Calculated properties

ordered Ga<sub>0.5</sub>Al<sub>0.5</sub>BO<sub>3</sub> (space group P2/c, no. 13) by r2SCAN => volume per atom 8 Å³/atom
Ti<sub>4</sub>N<sub>5</sub> (space group Cmcm, no. 63) by PBEsol => volume per atom 10 Å³/atom
LiAlC (space group Fddd, no. 70), ISPIN = 1 by r2SCAN => volume per atom 10 Å³/atom
Ag16CdIn15Se16S15At (space group P1) by HSEsol => volume per atom 26 Å³/atom